Computed values

## Cr2MoCo5 (Cmmm)
r2SCAN results
density of states within about 0.4 eV of the Fermi energy: 1.202 states/eV per atom
Voigt–Reuss–Hill shear modulus: 134.6 GPa
Hill-averaged Young's modulus: 348.3 GPa
Poisson's ratio from the Hill-averaged bulk and shear moduli: 0.294
longitudinal acoustic velocity (polycrystalline average): 7.021 km/s
polycrystalline transverse sound velocity: 3.793 km/s

## TaNi6In (P4/mmm), neutral In-on-Ta antisite, 32-atom cell
PBEsol results
density of states within about 0.4 eV of the Fermi energy: 0.782 states/eV per atom

## VRuCoNi (Pmmm), neutral V vacancy, 32-atom cell, from the pure elements
r2SCAN results
remark: doubtful
defect formation energy: 3.19 eV

## CmCl3 (P63/m), (10-10) surface, 12.7 Å film
HSE06 results
net spin moment: 1.75 μB/atom